DFT results

Q: What does r²SCAN+rVV10 give for the reaction Ge-S + HCl → Ge-Cl + H-S of one molecule with one Ge-S bond in non-crystalline GeS₂ (at one 2.35 Å bond picked for a low transition state, with the attacked Ge bonded to 2 S, and the leaving S to 2 Ge at an angle of 83° to the bond) (remark: this method missed its lab check on reaction energies; a learned potential made the glass; the attacked bond doesn't fully break)?
A: The free energy change of the reaction at 25 °C with every gaseous species at 1 bar is -0.28 eV, the free energy change of the reaction at 400 °C with every gaseous species at 1 bar is 0.22 eV and the free energy change of the reaction at 900 °C with every gaseous species at 1 bar is 0.86 eV.

Task: estimate the rev-vdW-DF2 result for the band of the Si-F stretch of F bonded to Si (mixed with the Si-F stretch of F bonded to Ru and Si; the lower in wavenumber of 2 such; one mode per cell) at the reacting site before the step F* + SiF3* → SiF4 (earlier: SiF4 dissociates at its bond to F) on pristine Ru(0001) (1.0 nm² cell).
Answer: mean bond distance of the stretching bonds 1.646 Å

Q: What does LDA on r²SCAN+rVV10 geometries give for a polar orthorhombic Hf₀.₅Zr₀.₅O₂(001) thin film (space group Pca2_1) with silicon-terminated CoSi₂(001) top and bottom electrodes shorted together (8 cation planes thick, ordered alloy, fluorite-type CoSi2 strained to fit the film, abrupt single-domain model, polarization counted from cubic fluorite, with 1/2 O removed and 1/2 N added for each outermost cation at its top interface, polarized away from the top interface) (remark: the same calculation in HSE06 missed its lab check; the electrode is strained by up to 5.1%)?
A: The EC − EF at the interface that the polarisation points away from is 1.21 eV, the electron barrier Φe at the interface with positive bound polarization charge is 1.24 eV, the hole barrier Φh at the interface with negative bound polarization charge is 2.75 eV and the p-type SBH (polarization into the interface) is 2.72 eV.

Task: estimate the rev-vdW-DF2//r²SCAN+rVV10 result for the reaction WCl5 → WCl4* + Cl* (dissociative adsorption) on pristine Pt(111) surface (1.07 nm² cell) (remark: not checked against measurements; its electronic state is in doubt).
Answer: E_ads before reaction (negative = bound) -2.42 eV, reaction energy ΔE, separated reactants → product -2.88 eV and reaction energy ΔE, separated reactants → product, at the most favorable site found -2.92 eV

Task: estimate the r²SCAN+rVV10 result for the reaction Co* + 2 Cl* + C2H6(g) → CoCl(C2H5)(g) + HCl(g) at the added Co atom (originally bonded to 4 Cl) on CoCl₂(101̄4) with a single CoCl₂ unit added (1.49 nm² cell) (remark: this method missed its lab check on which materials etch; another spin state is close in energy).
Answer: overall reaction energy per atom removed 3.37 eV

Task: estimate the dielectric-dependent r²SCAN hybrid on r²SCAN geometries result for Ru_i at the 30° Shockley partial in Si (space group No. 227) (Burgers vector 1/6⟨112⟩, line along ⟨110⟩, glide plane (111), core structure: glide set, with its core atoms paired along the line, one defect per 15.4 Å of line) (remark: the same calculation in r2SCAN missed its lab check).
Answer: segregation energy to the dislocation for charge state 0, sign chosen so that positive means attraction 0.44 eV

Task: estimate the HSE06-D3(BJ)//r²SCAN+rVV10 result for the reaction Mg(C5H5)2(g) + H* → MgC5H5* + C5H6(g) (exchange with a surface group; the molecule's C atom bonds to the surface group's H atom, and the rest of the molecule stays on the surface) at a surface N adatom on H-covered AlN(0001)-2×2 with N adatoms (1.00 nm² cell) (remark: not checked against measurements; a higher saddle may lie on the way; the saddle covers only a later part of the step; the saddle covers only part of the step).
Answer: ΔE‡_rev (adsorbed products) 0.60 eV

Task: estimate the PBEsol on HSE06 geometries result for Al_Zr-Y_Zr in monoclinic ZrO₂ (space group No. 14) (charge -1, spin 1/2, about C1 symmetry, nucleus: Zr with 7 O at 2.03 to 2.35 Å, 2.17 Å from the atom with the most spin) (remark: this charge is never the stable one; the isotropic part is numerically unsure by about 3 MHz; the isotropic part lacks core polarization).
Answer: isotropic hyperfine parameter a for zirconium-91 8.33 MHz

Task: estimate the LAK on r²SCAN geometries result for an O atom (bonded to 1 In and 2 Ga; 3.01 Å from the defect) at an O vacancy holding one H (charge +1; as H on metal; the missing O was bonded to 2 Ga; nearest metals Ga at 1.8 Å, Ga at 2.4 Å, Zn at 2.7 Å, Ga at 2.9 Å and Zn at 3.0 Å) in In-Ga-Zn oxide (amorphous, 1:4:1 metal atomic ratio) (remark: such values missed their lab check; a learned potential made the glass).
Answer: ¹⁷O QCC (C_Q) 5.03 MHz

Q: What does transition-state theory on RPBE with PBEsol's prefactor give for a single Au adatom at an A step (with a square microfacet) of Pd(111) (remark: the same calculation in r2SCAN+rVV10 missed its lab check on barriers; the slab's magnetism may be an artefact)?
A: The Γ_hop per path on the terrace at 25 °C is 2.2e+10 s⁻¹ and the Γ_hop per path on the terrace at 100 °C is 5e+10 s⁻¹.

Q: What does r²SCAN+rVV10 give for a platinum adatom on magnesium (0001) (remark: the adatom is metastable, as it's lower once it enters or rearranges the surface)?
A: The energy change for site exchange with a surface atom is -1.634 eV.

Task: estimate the r²SCAN+rVV10 result for the reaction O-H* + SiMe2(OMe)2 → O-SiMe2(OMe)* + MeOH (first ligand exchange) on α-cristobalite SiO₂(101) with a single-silanol density of 4.9 nm⁻² (1.63 nm² cell) (remark: charges from the smooth valence density).
Answer: Bader charge on the reacting Si atom in the transition state 3.00 e

Q: What does DFT (r2SCAN) give for N on O's site next to a vacancy of Al in θ-Al2O3 (space group C2/m) (charge +4, at a 3-fold site of O, Cs symmetry, local vibrational mode: the 2nd highest of 3) (remark: its lab check passed, but had no case like this; the structure may be metastable in r2SCAN)?
A: The isotopic shift in harmonic frequency on replacing the defect's ¹⁴N with ¹⁵N is -33.9 cm^-1.

Q: What does DFT-PBEsol give for the band of the antisymmetric N-H stretch of NH2 bonded to Si (the lower in wavenumber of 2 such; one mode per cell) at the reacting site before the step N-H* + SiMe3(NMe2) → N-SiMe3* + HNMe2 on amorphous Si₃N₄ with 4.3 NH₂/nm² and 4.3 NH/nm² (1.2 nm² cell) (remark: such values missed their lab check in r2SCAN+rVV10; one small patch, and a learned potential made the glass)?
A: The vibrational frequency in the harmonic approximation is 3478 cm^-1.

Task: estimate the PBEsol with a finer k-mesh on r²SCAN+rVV10 geometries result for a polar Pca2_1 Hf₀.₅Zr₀.₅O₂(111) slab between the (0001) faces of two ruthenium electrodes shorted together (6 cation planes thick, ordered alloy, hcp Ru strained to fit the film, abrupt single-domain model, polarization counted from cubic fluorite, with Ge in place of all the outermost cations at its top interface, at the top electrode) (remark: the same calculation in r2SCAN+rVV10 missed its lab check; includes any change in the interface's bonding).
Answer: ferroelectric modulation of the electron barrier height (polarisation away from minus towards the electrode) 0.13 eV

Task: estimate the LC-ωPBE-D3(BJ)/SMD//B3LYP-D4 result for the aqueous cleavage of the Si-H bond of SiH3-H by water (helped by H3PO4) (3 further explicit waters, etchant at 1 mol/L, direct path with no adduct) (remark: this method missed its lab check; the change with temperature is unreliable).
Answer: log10 of the Eyring rate constant per bond (s⁻¹) at 80 °C and 1 M etchant -7.0 and log10 of the Eyring rate constant per bond (s⁻¹) at 160 °C and 1 M etchant -4.8